Computed values

EAM (force field) gives Ti3Mo2Pt in P4/mmm, tetragonal (at 6 GPa) a lowest optical-branch frequency at the BZ center (negative for an imaginary mode) of 96.60 cm⁻¹.
HSE06 gives Na4H2O2BrCl in Pm, monoclinic (-2% uniaxial strain along [010]) a calculated minimum direct energy gap of 4.761 eV, an energy difference ΔE with respect to the unstrained lattice of 1.227 meV per atom and an axial stress under uniaxial loading (tensile positive) of -1.229 GPa.
r2SCAN gives YScAu2Ge2 in P3m1, trigonal (+1.6% biaxial strain in the (0001) plane, other dimensions held) an energy difference ΔE with respect to the unstrained lattice of 8.956 meV per atom and a mean in-plane stress (negative in compression) of 4.347 GPa.
PBEsol gives Mg4ZnS2SeTe2 in Cm, monoclinic an ε(0) of 8.5.
PBEsol gives Cd3HgTe4 in R3m, rhombohedral (remark: without LO-TO splitting) an ω_max(Γ) of 155 cm⁻¹.
HSE06 predicts that HfTi3Rh4As4 in P-43m, cubic has a V/N of 17.0 Å³ per atom.
r2SCAN gives MgCd5 in P-62m, hexagonal a ρab (phonon-limited, 300 K) of 13.91 uOhm cm, a phonon-limited electrical resistivity ρc at 300 K of 10.83 uOhm cm, an electron-phonon mass enhancement parameter λ of 0.464 and a mean free path of electrons at 300 K of 12.02 nm.
r2SCAN gives GdZnAsO in R-3m, rhombohedral a largest atomic spin magnetic moment of 6.751 μ_B.
PBEsol gives Ca4NSbTe in Cmcm, orthorhombic a V/N of 25.3 Å³ per atom.
HSE06 predicts that MoW3 in Immm (on the lattice of TaW3) has a calculated energy band gap of 0.00 eV.
r2SCAN predicts that GaAlTe2Se in Cc has a V/N of 30.5 Å³ per atom.
RPA@r2SCAN gives CdTiTeO6 in P312, trigonal an E_f of -1.89 eV atom⁻¹.
rev-vdW-DF2 gives RbAg5 in P6/mmm, hexagonal (remark: doubtful) a density of states within about 0.2 eV of the Fermi energy of 0.250 states/eV per atom.
PBEsol predicts that Ga2BP3 in P3m1, trigonal has a V/N of 17.1 Å³ per atom.
PBEsol gives LaYTl2Te3S in Pm a bulk modulus B of 29 GPa.
PBEsol gives Au3Ag in Cmmm an E_f of -0.04 eV atom⁻¹.